pseudomorphic Al0.25Ga0.75N on GaN(0001), N vacancy with added F (charge +2; 1.6 Å into the GaN from the interface at the Ga face (0001) of GaN; nearest its centre are F at 0.0 Å, Ga at 2.2 Å and Ga at 2.2 Å) in a stack; PBEsol on HSE06 geometries (remark: atoms' shifts narrowly missed their lab check; one small model of the interface; the alloy is an ordered stand-in); average initial-state Ga 2p BE shift due to the defect for 3 atoms 2.2 Å from its center: 1.39 eV; defect-induced Ga 2p core-level binding-energy shift without final-state effects, for an individual atom 2.4 Å from the defect centre: 1.39 eV; defect-induced N 1s core-level binding-energy shift without final-state effects, for an individual atom 3.1 Å from the defect centre: 0.86 eV; defect-induced initial-state N 1s binding-energy shift averaged over 9 atoms 3.2 Å from the defect center (lower-valued of 2 site types at that distance): 0.85 eV; defect-induced N 1s XPS binding energy shift in the initial-state approximation for the one atom of the higher-valued of 2 types located 3.2 Å from the center of the defect: 0.90 eV; defect-induced Ga 2p core-level binding-energy shift without final-state effects, for an individual atom 3.2 Å from the defect centre: 0.77 eV
amorphous Al2O3/amorphous InGaZnO4 heterostructure, O vacancy with added F (charge +1; 6.0 Å into the amorphous InGaZnO4 from the interface; nearest its centre are F at 0.0 Å, Zn at 2.0 Å and In at 2.1 Å) in a stack; PBEsol on HSE06 geometries (remark: atoms' shifts narrowly missed their lab check; one small model of the interface; includes a wider rearrangement of the stack); defect-induced Ga 2p core-level binding-energy shift without final-state effects, for an individual atom 3.6 Å from the defect centre: 0.15 eV; defect-induced O 1s core-level binding-energy shift without final-state effects, for an individual atom 3.7 Å from the defect centre: 0.16 eV; defect-induced Ga 2p core-level binding-energy shift without final-state effects, for an individual atom 3.7 Å from the defect centre: 0.08 eV